Calculated properties

compound, case, functional, remark, "energy of the transition state less that on the clean surface, both relative to the gas [eV]"
the reaction H2O2* → OOH* + H* on Mo(110) precovered with 2.3 (EtCp) per nm², 1.75 nm² cell, r2SCAN+rVV10//rev-vdW-DF2, "the same calculation in rev-vdW-DF2 missed its lab check on clean surfaces' barriers; only an estimate, as no saddle converged; the clean surface's cell may differ in width; the clean surface's value is doubtful; the top lies below the separated reactants or products", 0.17
reaction Ir(Me-amd)(CO)2* → Ir(CO)2* + Me-amd* on Ir(111) precovered with 23.0 B per nm², "1.61 nm² cell, Me-amd: N,N'-dimethylacetamidinate", RPBE//rev-vdW-DF2, "the layer has a lower arrangement that the search missed; the barrier may be far too high, as the path may not begin at the reactant's lowest pose; the search may have missed a lower arrangement of the layer; DFT didn't follow the whole path; it binds differently on the clean surface", 0.60